DFT results

formula & system & method & remark & result \\
\hline
polar Pca2₁ HfO$_2$ containing Y on 6.25% of cation sites together with compensating O-site vacancies on 1.56% of O sites & (001)-oriented film at 0% epitaxial strain, biaxial, one Hf$_{30}$Y$_2$O$_{63}$ special quasirandom structure, uniform switching through the t-phase & r²SCAN+rVV10 & the tetragonal structure is no minimum here, so the path may pass by others & volume per cation site (TS) 33.47 Å^3; computed E$_{gap}$ (at the transition state) 4.27 eV \\
polar Pca2₁ HfO$_2$ containing Gd on 6.25% of cation sites together with compensating O-site vacancies on 1.56% of O sites & polar-phase (111) in-plane lattice, ε$_∥$ = -3%, this phase in its lowest-energy epitaxial orientation, single quasirandom Hf$_{30}$Gd$_2$O$_{63}$ supercell & r²SCAN+rVV10 & - & volume per cation site 32.65 Å^3; σ$_{in}$-plane, mean (+ tensile, − compressive) -11.9 GPa \\